First-principles data

1. Ta2C (P-3m1), F migration by the interstitial mechanism, at the highest saddle for diffusion within the (001) plane, F next to 3 Ta and 1 C: r2SCAN meta-GGA Bader charge of F -0.86 e, Bader volume of F 7.9 Å³